Crystal; Symmetry; Case; Functional; Vacuum work function [eV]
Nb4Ru5Ir(100); P-1; 8.9 Å thick; HSE06; 4.1